formula	space group	case	method	result
Ta₃Ni	Pm-3n	using the Ta₃Pd cell parameters	WC	density of states within about 0.2 eV of the Fermi level 1.024 states/eV per atom; largest spin moment on one atom 0.000 μB
Sb₃Se₂	R-3m	-	HSE06 hybrid DFT	density of states within about 0.2 eV of the Fermi level 0.550 states/eV per atom